Calculated properties

LDA run on Nb3TeBr7 (space group P3m1, No. 156) finished: mh* (harmonic average over directions) = 4.629 m₀
r2SCAN+D3(BJ) run on dry ice (CO2), under 4 GPa (remark: doubtful) finished: mh* (harmonic average over directions) = 3.272 m₀
r²SCAN run on rhombohedral S (space group R-3), +0.75% biaxial strain in the (0001) plane finished: mh* (harmonic average over directions) = 2.850 m₀
GGA-PBEsol run on Tl2GeClBr3 (space group Immm, No. 71) finished: mh* (harmonic average over directions) = 0.118 m₀, 50th-percentile optical transition energy = 4.487 eV
GGA-PBEsol run on CdGa2O4 spinel, under 4 GPa finished: mh* (harmonic average over directions) = 1.443 m₀
r²SCAN run on ordered Al0.25Ga0.75SI (space group Cm, No. 8) finished: mh* (harmonic average over directions) = 0.784 m₀
r²SCAN run on Cd2SnZn2Te5 (space group Cm), Cm order with 53% unlike pairs (remark: doubtful) finished: mh* (harmonic average over directions) = 1.327 m₀
GGA-PBEsol run on Cu2Al4AsPSe4 (space group C222, No. 21) finished: mh* (harmonic average over directions) = 0.354 m₀